Calculated properties

Crystal & Symmetry & Theory & Remark & θ$_D$ from elastic constants [K] \\
\hline
Al$_4$NPAs$_2$ & I-42m & hybrid DFT (HSE06) & - & 512.8 \\
ordered AgGaS$_{0.5}$Te$_{1.5}$ & C2 & DFT (r2SCAN) & - & 195.6 \\
Zr6N6Te2S & P-31m & PET-OMAD-S (machine-learned potential) & - & 448.0 \\
Ba$_4$TeI$_4$ & C2/m & DFT-PBEsol & - & 121.4 \\
Cr2CoGe & F-43m & DFT-PBEsol & doubtful & 419.5 \\
Ag$_3$MnF$_7$ & Cm & DFT-PBEsol & - & 189.1 \\
TiWO$_4$ & Pnc2 & CHGNet 0.3.0 (machine-learned potential) & - & 347.4 \\
Sc$_3$RuCo$_2$Sn$_3$ & P-62m & DFT-PBEsol & - & 339.9 \\
WRu$_2$Al & P4/mmm & DFT-PBEsol & - & 450.4 \\
Ag$_2$Au$_7$Cu & Pm & PET-OMat-S (machine-learned potential) & - & 135.2 \\
Zr$_3$PtRhPdAlIn$_2$ & Pm & MACE-MPA-0 (machine-learned potential) & - & 272.4 \\
TiTaMo$_4$ & Cmmm & DFT-PBEsol & - & 423.4 \\
ZrTa$_5$Ru$_8$Ga$_2$ & P2/m & PET-MAD-S 1.6 (machine-learned potential) & - & 297.3 \\
ordered YSi$_{1.5}$Ge$_{1.5}$ & C2/m & DFT-PBEsol & - & 421.2 \\
Ta2Pd4Au3 & C2/m & DFT-PBEsol & - & 300.0 \\
CsTiSe$_2$ & C2/c & DFT (r2SCAN) & - & 135.2 \\
Ge3Si2C & P3m1 & DFT-PBEsol & - & 456.4 \\
Zr2Rh2SbAs & P-4m2 & DFT-PBEsol & - & 349.2 \\
CsRb$_2$MgBr$_5$ & Immm & DFT-PBEsol & - & 143.5 \\
BaCoSe$_2$O$_8$ & C2/m & PET-OMat-S (machine-learned potential) & - & 308.2 \\
Yb4Ni8Sn3Pb & P4/mmm & PET-OMat-S (machine-learned potential) & - & 220.3 \\
Pb3CdSnTe5 & Cm & DFT-PBEsol & doubtful: it relaxed to a cell whose proportions differ from the given one's by over 8% & 170.4 \\
ZrRuAl & Cmcm & DFT-PBEsol & - & 406.6 \\
ordered PbSe$_{0.375}$S$_{0.625}$ & P2/m & PET-MAD-S 1.6 (machine-learned potential) & - & 190.2 \\
Y$_8$IrZn$_2$ & C2/m & DFT-PBEsol & - & 211.9 \\
CsRb$_2$Ag$_3$AsP & R3m & hybrid DFT (HSE06) & - & 150.1 \\
Sc$_2$RhPd & Immm & DFT-PBEsol & - & 286.9 \\
Ca$_3$PBrCl$_2$ & P4/mmm & hybrid DFT (HSE06) & - & 354.7 \\
Co$_2$Pt$_6$Cu$_5$Ni$_3$ & C2 & EAM (force field) & - & 277.6 \\
Mo$_3$Co$_5$ & Cmmm & PET-OMat-S (machine-learned potential) & - & 475.1 \\
MgTaVO$_6$ & Cm & DFT-PBEsol & - & 348.7 \\
SrPbSe2 & P4/mmm & DFT-PBEsol & - & 220.9 \\